Computed values

Calculations on Re segregated at the Σ5 (310)[001] symmetric tilt grain boundary in bcc Mo (areal solute density 1/0.78 nm⁻²) with DFT (r2SCAN) (remark: this method missed its lab check) yield a minimum segregation energy over all sites, relative to a substitutional site in bulk Mo (negative if bound) of -0.16 eV.